DFT results

Task: estimate the DFT-r2SCAN result for Ag4Au7Ge in P-1.
Answer: Ag-4d N(EF) per eV per Ag atom 0.042, Au-5d N(EF) per eV per Au atom 0.087, Ge-4s N(EF) per eV per Ge atom 0.10 and Ge-4p N(EF) per eV per Ge atom 0.47

Q: What does DFT-r2SCAN give for orthorhombic LaNi2Au in Pmma?
A: The La-5d N(EF) per eV per La atom is 0.44, the La-4f N(EF) per eV per La atom is 0.046, the Ni-3d N(EF) per eV per Ni atom is 0.52 and the Au-5d N(EF) per eV per Au atom is 0.059.